Calculated properties

C12H18ClIrO (space group P-1, #2)
functional: r2SCAN+rVV10 shifted to the HSE06 gap
refractive index at long wavelengths: 1.77
electronic permittivity: 3.13
refractive index at 589 nm: 1.81
birefringence at long wavelengths: 0.160
birefringence at 589 nm: 0.186
Abbe number: 30

K2Mg2Se2S (space group C2/m)
functional: r2SCAN+rVV10 shifted to the HSE06 gap
refractive index at long wavelengths: 1.96
electronic permittivity: 3.85
refractive index at 589 nm: 2.03
birefringence at long wavelengths: 0.014
birefringence at 589 nm: 0.017
Abbe number: 19

Fr4TlBr5 (space group I4)
functional: r2SCAN+rVV10 shifted to the HSE06 gap
refractive index at long wavelengths: 1.74
electronic permittivity: 3.04
refractive index at 589 nm: 1.78
birefringence at long wavelengths: 0.002
birefringence at 589 nm: 0.000
Abbe number: 27

BaP2TeS8 (space group R-3, #148)
functional: r2SCAN shifted to the HSE06 gap
refractive index at long wavelengths: 3.08
electronic permittivity: 9.47
refractive index at 589 nm: 4.47
birefringence at long wavelengths: 0.100
birefringence at 589 nm: 0.381
onset of direct absorption at 1 per μm: 1.98 eV